TASK on r2SCAN+rVV10 geometries predicts that a T-phase (P4mm) BaTiO₃ (001) layer between two grounded Al (001) contacts (17 cation planes thick, ending in BaO, fcc Al strained to fit the film, abrupt single-domain model) (remark: the same calculation in HSE06 missed its lab check; an electrode reconstructed; sensitive to spin; carriers spilled into the film in r2SCAN+rVV10, so barriers and fields reflect a pinned band edge, not the interface; rough, as the potential in the film isn't linear) has an n-type SBH (polarization away from the interface) of -0.36 eV, an n-type Schottky barrier with polarisation pointing towards the interface of -0.39 eV, a Φp (P pointing away from the interface) of 2.93 eV and a p-type Schottky barrier with polarisation pointing towards the interface of 2.96 eV. RPBE on r2SCAN+rVV10 geometries gives a w-AlN(0001) capacitor (Ta(111) electrodes, shorted, V = 0) (8 cation layers thick, bcc Ta strained to match the film, abrupt interfaces, single domain) (remark: the same calculation in HSE06 missed its lab check; an electrode reconstructed) an n-type SBH (polarization away from the interface) of 2.16 eV, an n-type Schottky barrier with polarisation pointing towards the interface of 2.25 eV, a Φp (P pointing away from the interface) of 2.19 eV and a p-type Schottky barrier with polarisation pointing towards the interface of 2.10 eV.